Computed values

formula, space group, theory, excess enthalpy over a mechanical mixture of I-42m In4AsSb3 and I-42m Al4AsSb3 [meV atom⁻¹]
ordered Al0.5In0.5As0.25Sb0.75, "C2, no. 5", CAM-B3LYP+SOC, 2.706